Compound  Space group  Theory  Mean interband ε2 from 800 to 2500 nm
Ba3Pt8Sn  R3m  r²SCAN  28